We ran r2SCAN meta-GGA on the neutral Cd vacancy (VCd) (site 2 of 3) in Mg2Cd4S3Se3 (space group P2/m) (24-atom cell) (remark: doubtful) and found that its net spin moment of the cell is 0.458 μB and its largest spin moment on one atom is 0.044 μB.
We ran r2SCAN meta-GGA on Al substituting for Si in WMn2Si (space group P4/mmm) (1 in 8) (remark: doubtful) and found that its net spin moment of the cell is 0.326 μB and its largest spin moment on one atom is 0.031 μB.
We ran HISS on Te-site Sb (SbTe) (4-fold site) in Tl2SnTe5 (space group Fmmm) (1 in 20) and found that its net spin moment of the cell is 1 μB and its largest spin moment on one atom is 0.384 μB.
We ran TASK on Sr-site Na (NaSr) in RaSrBr4 (space group R-3m) (1 in 4) (remark: doubtful: the moment doesn't fit the electron count, so bands are partly filled on this k-mesh) and found that its net spin moment of the cell is 0.545 μB and its largest spin moment on one atom is 0.046 μB.
When Te-site As (AsTe) in CdGa2Se2Te2 (space group C2) (1 in 10) is calculated with r2SCAN meta-GGA, the net spin moment of the cell is 1 μB and the largest spin moment on one atom is 0.403 μB.
When a neutral Sr interstitial in Sr2Zn2Sb2O (space group P63/mmc) (42-atom cell) is calculated with PBEsol+D3 (remark: doubtful), the net spin moment of the cell is 0.000 μB.
We ran optB88-vdW on Ge-site Sb (SbGe) in MnGeO3 (space group C2/c) (1 in 8) (remark: not the ground state) and found that its net spin moment of the cell is 39 μB and its largest spin moment on one atom is 4.556 μB.
We ran r2SCAN meta-GGA on a neutral Ga-on-Se antisite (site 3 of 4) in a sheet of In7GaSe8 (32-atom cell) (remark: doubtful) and found that its net spin moment of the cell is 0.333 μB and its largest spin moment on one atom is 0.059 μB.